Calculated properties

At the BEEF-vdW level, Mn₂FeCo₇ in P1, #1 (remark: doubtful: it includes the strain energy of another functional's geometry) shows an enthalpy of mixing ΔH_mix from the C2/m end members MnFe₄ and MnCo₄ of -18.74 meV per atom.